{"formula": "loss of H⁺ from [Fe(C6H5O7)(H2O)3]⁻ to give [Fe(C6H5O7)(OH)(H2O)2]²⁻ in aqueous solution", "case": "ligand, in any protonation state: citrate", "xc": "r²SCAN-D4/SMD//B3LYP-D4 with 12 explicit outer waters", "remark": "the same calculation in ωB97M-V/SMD missed its lab check; the method's mean absolute error on like measurements is 2.6 log units", "pKa at 25 °C": 8.2}
{"formula": "aqueous-phase deprotonation step [Ag(C3H3O4)(H2O)2] → [Ag(C3H2O4)(H2O)2]⁻ + H⁺", "case": "ligand, in any protonation state: malonate", "xc": "LC-ωPBE-D3(BJ)/SMD//B3LYP-D4 with no outer waters and a literature proton hydration energy", "remark": "the same calculation in ωB97M-V/SMD missed its lab check; the method's mean absolute error on like measurements is 4.1 log units", "pKa at 25 °C": 10.3}
{"formula": "aqueous equilibrium [Y(C6H5O2)(H2O)6]²⁺ + H2O ⇌ [Y(C6H4O2)(H2O)7]⁺ + H⁺", "case": "ligand, in any protonation state: catecholate", "xc": "r²SCAN-D4/SMD//B3LYP-D4 with no outer waters and a literature proton hydration energy", "remark": "the same calculation in ωB97M-V/SMD missed its lab check; the method's mean absolute error on like measurements is 4.0 log units", "pKa at 25 °C": 6.7}
{"formula": "loss of H⁺ from [Ta(C2H3O2)(OH)5]⁻ to give [TaO(C2H3O2)(OH)4]²⁻ in aqueous solution", "case": "ligand, in any protonation state: acetate", "xc": "ωB97M-V/SMD//B3LYP-D4 with no outer waters and a literature proton hydration energy", "remark": "this method missed its lab check; the method's mean absolute error on like measurements is 4.1 log units", "pKa at 25 °C": 8.7, "standard Gibbs energy of reaction at 25 °C [kJ/mol]": 49.7}
{"formula": "aqueous-phase deprotonation step [MoO2(C3H3O4)2(H2O)] → [MoO2(C3H2O4)(C3H3O4)(H2O)]⁻ + H⁺", "case": "ligand, in any protonation state: malonate", "xc": "LC-ωPBE-D3(BJ)/SMD//B3LYP-D4 with no outer waters and a literature proton hydration energy", "remark": "the same calculation in ωB97M-V/SMD missed its lab check; the method's mean absolute error on like measurements is 4.1 log units", "pKa at 25 °C": -2.4}
{"formula": "reaction [Pt(NH2OH)(H2O)3]²⁺ ⇌ [Pt(NH2OH)(OH)(H2O)2]⁺ + H⁺ in aqueous solution", "case": "ligand, in any protonation state: hydroxylamine", "xc": "PBE0-D3(BJ)/SMD//B3LYP-D4 with 12 explicit outer waters", "remark": "the same calculation in ωB97M-V/SMD missed its lab check; the method's mean absolute error on like measurements is 2.2 log units", "pKa at 25 °C": 0.3}
{"formula": "reaction [Ce(C6H6O7)(H2O)5]²⁺ ⇌ [Ce(C6H5O7)(H2O)5]⁺ + H⁺ in aqueous solution", "case": "ligand, in any protonation state: citrate", "xc": "r²SCAN-D4/SMD//B3LYP-D4 with 12 explicit outer waters", "remark": "the same calculation in ωB97M-V/SMD missed its lab check; the method's mean absolute error on like measurements is 2.6 log units", "pKa at 25 °C": -2.3}
{"formula": "aqueous-phase deprotonation step [As(C2H3O2)(OH)2] → [AsO(C2H3O2)(OH)]⁻ + H⁺", "case": "ligand, in any protonation state: acetate", "xc": "ωB97M-V/SMD//B3LYP-D4 with no outer waters and a literature proton hydration energy", "remark": "this method missed its lab check; the method's mean absolute error on like measurements is 4.1 log units", "pKa at 25 °C": 10.1, "standard Gibbs energy of reaction at 25 °C [kJ/mol]": 57.7}
{"formula": "the aqueous equilibrium [Bi(C6H6O7)(H2O)5]⁺ ⇌ [Bi(C6H5O7)(H2O)4] + H2O + H⁺", "case": "ligand, in any protonation state: citrate", "xc": "PBE0-D3(BJ)/SMD//B3LYP-D4 with no outer waters and a literature proton hydration energy", "remark": "the same calculation in ωB97M-V/SMD missed its lab check; the method's mean absolute error on like measurements is 4.1 log units", "pKa at 25 °C": -2.4}
{"formula": "acid dissociation [Ca(C3H2O4)(H2O)7] ⇌ [Ca(C3H2O4)(OH)(H2O)5]⁻ + H2O + H⁺ in aqueous solution", "case": "ligand, in any protonation state: malonate", "xc": "LC-ωPBE-D3(BJ)/SMD//B3LYP-D4 with no outer waters and a literature proton hydration energy", "remark": "the same calculation in ωB97M-V/SMD missed its lab check; the method's mean absolute error on like measurements is 4.1 log units", "pKa at 25 °C": 17.6}
{"formula": "the aqueous equilibrium [Pd(CH3N5)(OH)(H2O)2]⁺ ⇌ [Pd(CH2N5)(OH)(H2O)2] + H⁺", "case": "ligand, in any protonation state: 5-aminotetrazolate", "xc": "DLPNO-CCSD(T)/CBS//B3LYP-D4 plus ωB97M-V/SMD solvation with no outer waters and a literature proton hydration energy", "remark": "the same calculation in ωB97M-V/SMD missed its lab check; the method's mean absolute error on like measurements is 4.4 log units", "pKa at 25 °C": 2.8}
{"formula": "the aqueous equilibrium [Cd(C3H2O4)(H2O)6] ⇌ [Cd(C3H2O4)(OH)(H2O)3]⁻ + 2 H2O + H⁺", "case": "ligand, in any protonation state: malonate", "xc": "ωB97M-V/C-PCM//B3LYP-D4 with no outer waters and a literature proton hydration energy", "remark": "the same calculation in ωB97M-V/SMD missed its lab check", "pKa at 25 °C": 10.0}
{"formula": "aqueous-phase deprotonation step [Zr(C2H3O2)2(OH)2(H2O)] → [Zr(C2H3O2)2(OH)3]⁻ + H⁺", "case": "ligand, in any protonation state: acetate", "xc": "LC-ωPBE-D3(BJ)/SMD//B3LYP-D4 with no outer waters and a literature proton hydration energy", "remark": "the same calculation in ωB97M-V/SMD missed its lab check; the method's mean absolute error on like measurements is 4.1 log units", "pKa at 25 °C": 7.4}
{"formula": "acid dissociation [Hg(NH2OH)(H2O)5]²⁺ ⇌ [Hg(NH2OH)(OH)(H2O)]⁺ + 3 H2O + H⁺ in water", "case": "ligand, in any protonation state: hydroxylamine", "xc": "PBE0-D3(BJ)/SMD//B3LYP-D4 with 12 explicit outer waters", "remark": "the same calculation in ωB97M-V/SMD missed its lab check; the method's mean absolute error on like measurements is 2.2 log units", "pKa at 25 °C": 2.4}
{"formula": "aqueous reaction of [TeO(C2O4)(OH)3]⁻ with H2O to give [TeO(C2O4)(OH)4]²⁻ and H⁺", "case": "ligand, in any protonation state: oxalate", "xc": "ωB97M-V/C-PCM//B3LYP-D4 with no outer waters and a literature proton hydration energy", "remark": "the same calculation in ωB97M-V/SMD missed its lab check", "pKa at 25 °C": 9.8}
{"formula": "the aqueous equilibrium [Hg(C2H8N2)(H2O)3]²⁺ ⇌ [Hg(C2H8N2)(OH)(H2O)]⁺ + H2O + H⁺", "case": "ligand, in any protonation state: ethylenediamine", "xc": "ωB97M-V/C-PCM//B3LYP-D4 with no outer waters and a literature proton hydration energy", "remark": "the same calculation in ωB97M-V/SMD missed its lab check", "pKa at 25 °C": -1.6}
{"formula": "ionization equilibrium [Pb(C2H4NO2)(H2O)3]⁺ ⇌ H⁺ + [Pb(C2H4NO2)(OH)(H2O)] + H2O in aqueous media", "case": "ligand, in any protonation state: glycinate", "xc": "LC-ωPBE-D3(BJ)/SMD//B3LYP-D4 with no outer waters and a literature proton hydration energy", "remark": "the same calculation in ωB97M-V/SMD missed its lab check; the method's mean absolute error on like measurements is 4.1 log units", "pKa at 25 °C": 8.3}
{"formula": "the aqueous equilibrium [Ru(C3H4N2)2(H2O)4]³⁺ ⇌ [Ru(C3H4N2)2(OH)(H2O)3]²⁺ + H⁺", "case": "ligand, in any protonation state: pyrazole", "xc": "LC-ωPBE-D3(BJ)/SMD//B3LYP-D4 with no outer waters and a literature proton hydration energy", "remark": "the same calculation in ωB97M-V/SMD missed its lab check; the method's mean absolute error on like measurements is 4.1 log units", "pKa at 25 °C": -4.0}
{"formula": "acid dissociation [Bi(C4H5O6)(H2O)7]²⁺ ⇌ [Bi(C4H4O6)(H2O)5]⁺ + 2 H2O + H⁺ in water", "case": "ligand, in any protonation state: L-tartrate", "xc": "LC-ωPBE-D3(BJ)/SMD//B3LYP-D4 with no outer waters and a literature proton hydration energy", "remark": "the same calculation in ωB97M-V/SMD missed its lab check; the method's mean absolute error on like measurements is 4.1 log units", "pKa at 25 °C": -4.7}
{"formula": "acid dissociation [Hg(C3H3O4)(OH)(H2O)2] ⇌ [Hg(C3H2O4)(OH)(H2O)]⁻ + H2O + H⁺ in aqueous solution", "case": "ligand, in any protonation state: malonate", "xc": "LC-ωPBE-D3(BJ)/SMD//B3LYP-D4 with no outer waters and a literature proton hydration energy", "remark": "the same calculation in ωB97M-V/SMD missed its lab check; the method's mean absolute error on like measurements is 4.1 log units", "pKa at 25 °C": 3.9}
{"formula": "ionization equilibrium [Sn(HSO4)(H2O)4]⁺ ⇌ H⁺ + [Sn(SO4)(H2O)3] + H2O in aqueous media", "case": "ligand, in any protonation state: sulfate", "xc": "DLPNO-CCSD(T)/CBS//B3LYP-D4 plus ωB97M-V/SMD solvation with no outer waters and a literature proton hydration energy", "remark": "the same calculation in ωB97M-V/SMD missed its lab check; the method's mean absolute error on like measurements is 4.4 log units", "pKa at 25 °C": -7.2}
{"formula": "ionization equilibrium [Zn(CH2N5)(H2O)5]⁺ ⇌ H⁺ + [Zn(CH2N5)(OH)(H2O)3] + H2O in aqueous media", "case": "ligand, in any protonation state: 5-aminotetrazolate", "xc": "LC-ωPBE-D3(BJ)/SMD//B3LYP-D4 with no outer waters and a literature proton hydration energy", "remark": "the same calculation in ωB97M-V/SMD missed its lab check; the method's mean absolute error on like measurements is 4.1 log units", "pKa at 25 °C": 8.8}
{"formula": "acid dissociation [Cu(NO3)(H2O)5]⁺ ⇌ [Cu(NO3)(OH)(H2O)4] + H⁺ in water", "case": "ligand, in any protonation state: nitrate", "xc": "r²SCAN-D4/SMD//B3LYP-D4 with no outer waters and a literature proton hydration energy", "remark": "the same calculation in ωB97M-V/SMD missed its lab check; the method's mean absolute error on like measurements is 4.0 log units", "pKa at 25 °C": 6.0}
{"formula": "reaction [Sn(C6H5N3)(H2O)3]²⁺ ⇌ [Sn(C6H5N3)(OH)(H2O)2]⁺ + H⁺ in aqueous solution", "case": "ligand, in any protonation state: benzotriazole", "xc": "PBE0-D3(BJ)/SMD//B3LYP-D4 with 12 explicit outer waters", "remark": "the same calculation in ωB97M-V/SMD missed its lab check; the method's mean absolute error on like measurements is 2.2 log units", "pKa at 25 °C": 3.7}